Calculated properties

Within r2SCAN+rVV10, Al3CuNiRu (Cmcm, orthorhombic) is found to have a mean density of states in a window of roughly ±0.4 eV centred on E_F of 0.420 states/eV per atom.
Within PET-OMat-S (machine-learned potential), In5PAs4 (I-4m2, tetragonal) (+3% uniaxial strain along [110]) is found to have a cell volume per atom of 29.3 Å3/atom.
InAl2N3 (P-3m1, trigonal) was studied in GGA-PBE, where its a equals 3.027 angstrom, its lattice constant c equals 7.519 angstrom, its density ρ equals 5.867 g/cm3, its mean distance to the closest neighbouring atom equals 2.112 angstrom, its minimum distance from Al to its nearest neighbors equals 2.070 angstrom and its d_max from Al to its first coordination shell equals 2.102 angstrom.
Within r²SCAN, TiNbN2 (P-6m2, hexagonal) is found to have a mean density of states in a window of roughly ±0.2 eV centred on E_F of 0.617 states/eV per atom and an average v_F of 2.363 10⁵ m/s.